Compound, Space group, Theory, Average I-site bond length (7 nearest neighbors) [angstrom]
monoclinic H3 I1 Li4 O3, "P2_1/m, no. 11", GGA-PBE, 2.890